Calculated properties

* AlAgPdHf(110) (F-43m, no. 216), 13.6 Å slab: DFT (r2SCAN) γ_surf 1.5 J/m2
* ZrBrCl (R3m, no. 160), two-dimensional crystal, 2 ML: rVV10 me* 0.85 mₑ
* GaB4P5 (R3m, no. 160): DFT (LDA) (remark: doubtful: the average over energy may be far from the value at the Fermi level itself, and can even change the other way) density of states N(E) averaged over approximately EF ± 0.4 eV 0.088 states/eV per atom
* ordered CdS0.4Se0.6 (Cm, no. 8), neutral V_Se center (site 2 of 3), vs. pure elements, 30 atoms/cell: r2SCAN+rVV10 E_form 2.9 eV
* CuRh8(110) (I4/mmm, no. 139), 22.6 Å slab: hybrid DFT (HSE06) theoretical electronic band gap 0.0 eV
* Rh4PtGa5 (P4/mmm), (110) surface, 6.2 Å film: r2SCAN+SOC (remark: doubtful: it includes the strain energy of another functional's geometry) γ_surf 1.4 J/m2
* MoAl2Sr3O9 (P-3m1, no. 164): hybrid DFT (HSE06) theoretical largest energy gap near the Fermi level 2.974 eV, theoretical HOMO-LUMO gap 2.634 eV
* ordered PdGe0.5Si0.5 (P4mm, no. 99), Pt_Pd center (10-fold site), 1-in-16 replacement: optB86b-vdW density of states N(E) averaged over approximately EF ± 0.4 eV 0.273 states/eV per atom
* Cd3Mg3S4Te2 (P3m1, no. 156), neutral V_Cd center (next to 3 S and 1 Te), vs. pure elements, 48 atoms/cell: DFT (r2SCAN) E_form 3.1 eV
* Cd4Mg2SeTe5 (Pmm2, no. 25), neutral V_Te center (site 3 of 5), vs. pure elements, 24 atoms/cell: DFT (LDA) (remark: doubtful: it includes the strain energy of another functional's geometry) E_form 2.9 eV
* La5P4S (C2/m), Se substituting for P (site 1 of 2), 1 in 12: hybrid DFT (HSE06) density of states N(E) averaged over approximately EF ± 0.4 eV 0.221 states/eV per atom
* In2MgPo4 (I-4, no. 82), neutral Po_Mg center, supercell size: 35 atoms: DFT (r2SCAN) mean radial shift ⟨Δr⟩ of the defect's first neighbours (negative if inward) 0.279 angstrom, greatest distance moved by any host atom 0.292 angstrom
* BiScO4(001) (P2/c, no. 13), 5.3 Å slab: HISS theoretical Eg (direct) 3.176 eV
* Cs2TaOCl5 (I4mm), neutral Ar interstitial, 36-atom cell, from the pure elements: PET-OMat-S+D3(BJ) (machine-learned potential) E_form 0.9 eV
* Au13Ag3 (Amm2), neutral Ag-on-Au antisite (site 7 of 7), 32-atom cell, Au-rich: hybrid DFT (HSE06) (remark: doubtful: it includes the strain energy of another functional's geometry) E_form 0.1 eV
* Co4AgSe8 (F-43m), (001) surface, 14.9 Å film: DFT (LDA) work function φ 5.3 eV
* PtSn2S6, neutral V_S center (next to 1 Pt and 2 Sn) in a sheet, supercell size: 27 atoms: hybrid DFT (HSE06) theoretical largest energy gap near the Fermi level 1.754 eV, theoretical HOMO-LUMO gap 1.754 eV
* OsFrF6 (R-3, no. 148): hybrid DFT (HSE06) theoretical electronic band gap 3.7 eV
* IrRuSc2 (Fm-3m, no. 225): hybrid DFT (HSE06) density of states N(E) averaged over approximately EF ± 0.2 eV 0.379 states/eV per atom, Fermi-surface average of vF 8.987 10⁵ m/s
* Ta6Mo5Co (Immm): HSE12 atomic volume 16 Å3/atom
* FeV3Hf2 (R-3m, no. 166), Ta_Hf center, 1-in-8 replacement: DFT (r2SCAN) density of states N(E) averaged over approximately EF ± 0.4 eV 0.885 states/eV per atom
* Sn2TiWS8 (C2/m, no. 12), neutral H_i center, supercell size: 24 atoms: DFT (LDA) density of states N(E) averaged over approximately EF ± 0.4 eV 0.396 states/eV per atom
* Janus SnSSe, two-dimensional crystal, 1-layer slab: rev-vdW-DF2 hole eff. mass (directional harmonic avg.) 0.351 mₑ
* RbCs7As2I2 (Pm, no. 6): DFT (r2SCAN) ρ_calc 3.369 g cm⁻³, mean nearest-neighbour distance 3.624 angstrom, cell parameter a 10.73 angstrom, cell length b 6.327 angstrom, unit-cell parameter c 10.96 angstrom, conventional unit cell angle β 109.9 degrees
* In2ZnAg4(100) (C2/m, no. 12), 11.9 Å slab: DFT (LDA) (remark: doubtful: it includes the strain energy of another functional's geometry) γ_surf 0.9 J/m2
* Ga2Al3InTe3Se3 (Cm, no. 8): PET-OMAD-S+D3(BJ) (machine-learned potential) atomic volume 26 Å3/atom
* α-molybdenum monoboride(100), 7.8 Å slab: SevenNet-l3i5 (machine-learned potential) γ_surf 3.2 J/m2
* IrLaGe2, slab cut parallel to the (001) plane, thickness ~9 Å, Pt replacing the outermost Ir atoms: BEEF-vdW theoretical electronic band gap 0.0 eV
* AgNbHf2(110) (P4/mmm, no. 123), 4.8 Å slab: r2SCAN+D3(BJ)+SOC (remark: doubtful: it includes the strain energy of another functional's geometry) γ_surf 2.2 J/m2
* NaCdAs (Pnma), Sn substituting for As, 25% Sn: DFT (r2SCAN) (remark: doubtful: the k-mesh, or the interpolation on it, may be too coarse) cell parameter a 7.696 angstrom, cell length b 4.486 angstrom, unit-cell parameter c 8.225 angstrom
* AlGa3TeSe3 (P3m1, no. 156): rVV10 theoretical HOMO-LUMO gap 0.170 eV
* Pd3Ti (I4/mmm, no. 139): r2SCAN+SOC density of states N(E) averaged over approximately EF ± 0.4 eV 0.575 states/eV per atom